Computed values

Task: estimate the HSEsol result for the (110) surface of BaSr3Zn2 (C2/m) (4.3 Å film).
Answer: WF 2.4 eV

Task: estimate the PBEsol result for the (100) tetragonal Ta4Rh5 surface (I4/mmm, no. 139) (d_slab = 4.2 Å).
Answer: WF 4.5 eV

Q: What does HSE06 give for the (110) tetragonal Mg4MnPd5 surface (P4/mmm, no. 123) (d_slab = 4.3 Å) (remark: not the ground state)?
A: The WF is 3.9 eV.

Task: estimate the r2SCAN result for the (110) B2 TiRu surface (Pm-3m, no. 221) (d_slab = 8.6 Å).
Answer: WF 4.6 eV

Task: estimate the HSE06 result for the (11-20) surface of CoNiCu2 (P-6m2) (6.2 Å film).
Answer: WF 4.2 eV

Task: estimate the r2SCAN result for the (100) monoclinic Hf2TiC2 surface (C2/m, no. 12) (d_slab = 9.5 Å).
Answer: WF 3.0 eV

Q: What does HSE06 give for the (10-10) trigonal Hf4In2BN surface (P-3m1, no. 164) (d_slab = 8.6 Å)?
A: The WF is 3.8 eV.

Q: What does PBEsol give for the (11-20) rhombohedral Sc2PBi surface (R3m, no. 160) (d_slab = 7.4 Å) (remark: doubtful: this method may have relaxed the cell to another structure than the given one)?
A: The WF is 3.7 eV.